Calculated properties

| Crystal | Case | Functional | Remark | Zn 1s BE shift (initial state only) vs. mean Zn BE of the defect-free film [eV] | Defect-induced initial-state shift in the Zn 1s binding energy of the same atom [eV] |
|---|---|---|---|---|---|
| amorphous InGaZnO<sub>4</sub> | Zn atom (bonded to 4 O; 2.67 Å from the defect) at an O vacancy holding two H (charge +2; as one H on metal and a hydroxyl; the missing O was bonded to 3 In and 1 Zn; nearest metals In at 2.0 Å, In at 2.3 Å, In at 2.4 Å, Zn at 2.4 Å and Zn at 3.0 Å) | r2SCAN meta-GGA | not checked against measurements; a learned potential made the glass; without the cell's charged background, about 0.2 eV higher per unit of positive charge; with the core hole its sign may differ | -0.19 | 0.23 |